First-principles data

Compound & Symmetry & Case & Functional & Remark & First plasmon energy E$_p$ (best-conducting or mean polarisation) [eV] \\
\hline
orthorhombic Sr$_2$Zn$_2$Al & Immm & - & r²SCAN, for the best-conducting or the mean polarisation & - & 10.40 \\
SrNi2Al9 & P6/mmm & - & r²SCAN, for the best-conducting or the mean polarisation & above a zero of ε1 at 0.97 eV that is too damped to count & 14.71 \\
tetragonal ScTaGe & P4/nmm & - & r²SCAN+rVV10, for the best-conducting or the mean polarisation & above a zero of ε1 at 1.09 eV that is too damped to count & 17.85 \\
Hf2AlC MAX phase & P63/mmc & - & r²SCAN, for the best-conducting or the mean polarisation & above a zero of ε1 at 1.93 eV that is too damped to count & 17.66 \\
tetragonal PrScGe & I4/mmm & - & r²SCAN, for the best-conducting or the mean polarisation & above a zero of ε1 at 0.50 eV that is too damped to count & 13.92 \\
tetragonal Zr$_2$Zn & I4/mmm & - & r²SCAN, for the best-conducting or the mean polarisation & above a zero of ε1 at 0.65 eV that is too damped to count & 15.46 \\
YCu2Ge2 & I4/mmm & - & r²SCAN+rVV10, for the best-conducting or the mean polarisation & above a zero of ε1 at 0.92 eV that is too damped to count & 16.07 \\
tetragonal SmPdGa$_3$ & I$\bar{4}$m2 & - & r²SCAN, for the best-conducting or the mean polarisation & above a zero of ε1 at 1.58 eV that is too damped to count & 14.52 \\
hexagonal AgZn$_3$ & P$\bar{6}$m2 & wavelength: 633, thickness: 10 & r²SCAN, for the best-conducting or the mean polarisation & - & 10.38 \\
orthorhombic Sc$_3$NiSn$_2$ & Pnma & - & r²SCAN+rVV10, for the best-conducting or the mean polarisation & above a zero of ε1 at 0.22 eV that is too damped to count & 14.40 \\
triclinic Zr$_6$RuO & P$\bar{1}$ & - & r²SCAN, for the best-conducting or the mean polarisation & above a zero of ε1 at 1.11 eV that is too damped to count & 16.71 \\
tetragonal MnFe$_2$Co$_3$ & P4/mmm & - & r²SCAN, for the best-conducting or the mean polarisation & above a zero of ε1 at 0.99 eV that is too damped to count & 8.99 \\
hexagonal Zr$_6$P$_2$N & P$\bar{6}$2m & - & r²SCAN, for the best-conducting or the mean polarisation & above a zero of ε1 at 0.96 eV that is too damped to count & 18.78 \\
orthorhombic Mn$_3$Pd$_7$ & Cmmm & - & r²SCAN+rVV10, for the best-conducting or the mean polarisation & above a zero of ε1 at 1.79 eV that is too damped to count & 8.26 \\
tetragonal Co$_2$ZnSi & P4/mmm & - & r²SCAN, for the best-conducting or the mean polarisation & above a zero of ε1 at 0.81 eV that is too damped to count & 20.74 \\
tetragonal B$_{2}$Co$_{2}$Sm & I4/mmm, tetragonal & - & r²SCAN+rVV10, for the best-conducting or the mean polarisation & above a zero of ε1 at 0.83 eV that is too damped to count & 14.44 \\
orthorhombic Sc$_3$Ni$_2$Zn$_9$ & Immm & - & r²SCAN, for the best-conducting or the mean polarisation & above a zero of ε1 at 2.70 eV that is too damped to count & 13.34 \\
hexagonal Ba$_3$ZnAl$_4$ & P6$_3$mc & - & r²SCAN, for the best-conducting or the mean polarisation & above a zero of ε1 at 0.51 eV that is too damped to count & 10.20 \\
hexagonal Hf$_6$RePb$_2$ & P$\bar{6}$2m & - & r²SCAN+rVV10, for the best-conducting or the mean polarisation & above a zero of ε1 at 1.44 eV that is too damped to count & 17.21 \\
monoclinic TiTa$_2$Nb$_2$ & C2/m & - & r²SCAN, for the best-conducting or the mean polarisation & above a zero of ε1 at 2.20 eV that is too damped to count & 10.04 \\
rhombohedral Ca$_2$Rh$_3$Si & R$\bar{3}$m & - & r²SCAN, for the best-conducting or the mean polarisation & above a zero of ε1 at 1.51 eV that is too damped to count & 11.58 \\
monoclinic Sc$_2$Co$_3$Si$_5$ & C2/c & - & r²SCAN, for the best-conducting or the mean polarisation & above a zero of ε1 at 0.50 eV that is too damped to count & 19.10 \\
NbNi4 & I4/m & - & r²SCAN, for the best-conducting or the mean polarisation & above a zero of ε1 at 1.21 eV that is too damped to count & 14.06 \\
cubic MnPd$_2$As & Fm$\bar{3}$m & - & r²SCAN, for the best-conducting or the mean polarisation & above a zero of ε1 at 1.35 eV that is too damped to count & 12.51 \\
monoclinic Zr$_4$Ta$_2$C$_5$ & C2/m & - & r²SCAN, for the best-conducting or the mean polarisation & above a zero of ε1 at 1.64 eV that is too damped to count & 20.75 \\
monoclinic TiTa$_5$C$_4$ & C2/m & - & r²SCAN, for the best-conducting or the mean polarisation & above a zero of ε1 at 1.12 eV that is too damped to count & 23.20 \\
tetragonal TaNi$_4$P$_2$ & P4$_2$/mnm & - & r²SCAN, for the best-conducting or the mean polarisation & above a zero of ε1 at 0.52 eV that is too damped to count & 22.90 \\
Y3Ni4B4C3 & I4/mmm & - & r²SCAN, for the best-conducting or the mean polarisation & above a zero of ε1 at 1.38 eV that is too damped to count & 18.90 \\
tetragonal Y$_4$Pd$_3$Al$_{16}$ & P4/mmm & wavelength: 633, thickness: 10 & PBEsol, for the best-conducting or the mean polarisation & above a zero of ε1 at 0.57 eV that is too damped to count & 14.86 \\
Sc3AgGa2 & P-3m1 & - & r²SCAN, for the best-conducting or the mean polarisation & above a zero of ε1 at 0.81 eV that is too damped to count & 13.67 \\
orthorhombic BaPd$_2$Sn & Pmmn & - & r²SCAN, for the best-conducting or the mean polarisation & above a zero of ε1 at 3.24 eV that is too damped to count & 9.47 \\
hexagonal Sc$_5$Sn$_3$ & P6$_3$/mcm & - & r²SCAN, for the best-conducting or the mean polarisation & above a zero of ε1 at 0.32 eV that is too damped to count & 14.36 \\